| Crystal | Symmetry | Case | Functional | Remark | Result |
|---|---|---|---|---|---|
| CsC2N5 | C2/c | (0 0 1) surface plane, slab thickness = 9.0 Å | GGA-PBEsol | - | ionization potential 6.53 eV |
| La3SnO | R-3m | - | HSE03 | - | density of states within about 0.4 eV of the Fermi level 0.786 states/eV per atom |
| LiLa2O3H | Immm | (010) surface, 5.6 Å film | r²SCAN | - | electron affinity 1.64 eV |
| Ti2HfMgO7 | C2 | neutral Ti_i center, 33-atom simulation cell | AM05 | doubtful: the moment doesn't fit the electron count, so bands are partly filled on this k-mesh | net spin moment of the cell 2.783 μB; largest spin moment on one atom 1.209 μB |